DFT results

According to HSE06 ΔSCF on r2SCAN+rVV10 geometries, a surface In atom (bonded to 3 P, and to Cl of the adsorbate; 0.2 Å below the adsorbate-free surface's top heavy atom) beside reacted SiH2Cl2 (split into ClH2Si (on P) and Cl (on In)) on InP(110) (clean surface) (surface coverage 0.68 nm⁻²) (remark: its lab check passed, but had no case like this; other products may be lower) has an In 3d5/2 CLS relative to the substrate component of 0.09 eV.
According to RPBE ΔSCF on r2SCAN+rVV10 geometries, an In atom (bonded to 3 C, and to 3 Cu of the surface) of intact adsorbed (3-dimethylaminopropyl)dimethylindium on bare Cu(111) slab (surface coverage 1.14 nm⁻²) (remark: not checked against measurements; partly dissociated, with a bond stretched by over 18%; at best metastable, as a reacted form is lower) has a core-level In 3d5/2 binding-energy shift (relative to In bonded to 3 C and N in gaseous InMe2(dmp), after adding the adsorbate-free surface's work function) of -1.37 eV.
At the HSE06 ΔSCF on r2SCAN+rVV10 geometries level, an In atom (bonded to 3 C, and to O of the surface) of intact adsorbed (3-dimethylaminopropyl)dimethylindium on amorphous InGaZnO₄ with 6.9 OH groups/nm² (surface coverage 0.86 nm⁻²) (remark: not checked against measurements; one small patch, and a learned potential made the glass; the surface is metastable, as it has a lower form; partly dissociated, with a bond stretched by over 18%; a bond of the surface opens) shows a core-level In 3d5/2 binding-energy shift (relative to In bonded to 3 C and N in gaseous InMe2(dmp)) of -0.58 eV.
At the HSE06 ΔSCF on r2SCAN+rVV10 geometries level, a surface In atom (bonded to 3 As, and to O of the adsorbate; 0.2 Å below the adsorbate-free surface's top heavy atom) beside the adsorbed product of the step H2O → OH* + H* (H2O dissociates at a bond to H) on InAs(110) (clean surface) (surface coverage 0.64 nm⁻²) (remark: its lab check passed, but had no case like this; the product may have lower forms) shows an In 3d5/2 CLS relative to the substrate component of -0.26 eV.
At the r2SCAN ΔSCF on r2SCAN+rVV10 geometries level, a surface In atom (bonded to 5 O, and to Cl of the adsorbate; 0.8 Å below the adsorbate-free surface's top heavy atom; one of 2 alike) beside reacted SiCl4 (split into Cl3Si (on O) and Cl (on In)) on pristine bixbyite-type In₂O₃(111) (surface coverage 0.56 nm⁻²) (remark: its lab check passed, but had no case like this; other products may be lower) shows an In 3d5/2 CLS relative to the substrate component of -0.03 eV, an initial-state In 3d5/2 chemical shift referenced to the substrate signal of -0.14 eV and a core-hole screening contribution to the In 3d5/2 BE shift relative to the substrate signal of 0.11 eV.
According to PBEsol ΔSCF on r2SCAN+rVV10 geometries, an In atom (in C2H6In; bonded to 2 C, and to 2 O of the surface) of the adsorbed product of the step InMe3 → InMe2* + Me* on ZnO(10-10) (wurtzite, clean surface) (surface coverage 0.75 nm⁻²) (remark: not checked against measurements; the product may have lower forms) has a core-level shift (CLS) of In 3d5/2 relative to indium coordinated by 3 C in a free trimethylindium molecule of -0.62 eV.
According to PBEsol ΔSCF on r2SCAN+rVV10 geometries, an In atom (bonded to 3 Cl) of intact adsorbed InCl3 on TiN(100) (clean surface) (surface coverage 0.86 nm⁻²) (remark: not checked against measurements; partly dissociated, with a bond stretched by over 18%; a charge-transfer final state, so the main line may lie higher) has an In 3d5/2 BE shift from In with 3 bonded Cl neighbors in InCl₃ vapor (WF of the adsorbate-free surface added) of -5.22 eV.